Calculated properties

monoclinic HfO<sub>2</sub>, (Lu<sub>Hf</sub> + W<sub>Hf</sub>) complex, charge 0, spin 1/2, about C1 symmetry, nucleus: W with 7 O at 1.92 to 2.22 Å, part of the defect and with the most spin / HSE06 (remark: transition-metal guests' couplings missed their lab check; the orbital term is left out, and may be large; the isotropic part lacks core polarization; in a test radical the isotropic part was over 25% off the all-electron value) / axial hyperfine parameter b for ¹⁸³W (with A∥ = a + 2b) 36.9 MHz